DFT results

r2SCAN predicts that a neutral Cu vacancy in Cu2HgIn2S5 (Cm) has a change in net spin moment caused by a single vacancy of 0.00 μB. r2SCAN gives a neutral missing N atom in Li₂Mg₂Hf₃N₆ (C2/m, #12) a change in net spin moment caused by a single vacancy of 0.00 μB. r2SCAN gives a neutral missing O atom in Al₃RuO₆ (R3, #146) a change in net spin moment caused by a single vacancy of 0.00 μB. r2SCAN predicts that a neutral O vacancy in LiCoV4O8 (F-43m) has a change in net spin moment caused by a single vacancy of 0.00 μB. r2SCAN+U gives a neutral missing O atom in NiFe₂(PO₄)₂ (P2₁/c, #14) a change in net spin moment caused by a single vacancy of 0.00 μB. r2SCAN gives a neutral missing O atom in Ni₈Ti₇TaO₂₄ (R3, #146) a change in net spin moment caused by a single vacancy of 0.00 μB. r2SCAN+rVV10 predicts that a neutral missing Ag atom in Ag₂Mg₇SnTe₁₀ (P2, #3) has a change in net spin moment caused by a single vacancy of 0.93 μB. r2SCAN predicts that a neutral Ru vacancy in Sr4Ru2O9 (P321) has a change in net spin moment caused by a single vacancy of 2 μB. r2SCAN predicts that a neutral missing O atom in Pb₃BiIr₄O₁₄ (R3̄m, #166) has a change in net spin moment caused by a single vacancy of 0.00 μB. r2SCAN gives a neutral missing Ag atom in KNa₂CuAg₂As₂ (C2/m, #12) a change in net spin moment caused by a single vacancy of 0.00 μB. r2SCAN+rVV10 predicts that a neutral missing Pt atom in Pt₂Bi₅ (C2/c, #15) has a change in net spin moment caused by a single vacancy of 0.00 μB. r2SCAN predicts that a neutral missing Ta atom in Ba₄Ta₂S₉ (C2/c, #15) has a change in net spin moment caused by a single vacancy of 1 μB. r2SCAN gives a neutral missing Fe atom in YFeGe₂ (P2₁/m, #11) a change in net spin moment caused by a single vacancy of 2.13 μB. r2SCAN+U+rVV10 predicts that a neutral missing O atom in MgCo₂Al₆O₁₂ (I4₁/amd, #141) has a change in net spin moment caused by a single vacancy of 0.00 μB. r2SCAN predicts that a neutral missing Ag atom in Ag₄(SO₄)Te (P2₁3, #198) has a change in net spin moment caused by a single vacancy of 0.90 μB. r2SCAN predicts that a neutral missing Al atom in Li₃CuMgBeAl₄Se₂S₈ (P1, #1) (remark: unsure) has a change in net spin moment caused by a single vacancy of 0.00 μB. r2SCAN+rVV10 predicts that a neutral Ag vacancy in TlAgCd2S4 (P2221) has a change in net spin moment caused by a single vacancy of 0.00 μB. r2SCAN gives a neutral missing Mg atom in MgNiIr (Cmcm, #63) a change in net spin moment caused by a single vacancy of 0.01 μB. r2SCAN gives a neutral N vacancy in MgBe2N2 (P-3m1) a change in net spin moment caused by a single vacancy of 1 μB. r2SCAN+rVV10 predicts that a neutral missing Te atom in Sr₃Ge₂Si₂Te (I4̄2m, #121) has a change in net spin moment caused by a single vacancy of 0.00 μB. r2SCAN gives a neutral missing O atom in VSbO₅ (P2₁2₁2₁, #19) a change in net spin moment caused by a single vacancy of 0.00 μB. r2SCAN predicts that a neutral missing C atom in Hf₂Cr₂C₃ (C2/m, #12) has a change in net spin moment caused by a single vacancy of 2.97 μB. r2SCAN predicts that a neutral missing O atom in CaV₃O₆ (P4₂/nmc, #137) has a change in net spin moment caused by a single vacancy of 2 μB. r2SCAN predicts that a neutral N vacancy in Li2MgHf2N4 (P3m1) has a change in net spin moment caused by a single vacancy of 0.00 μB.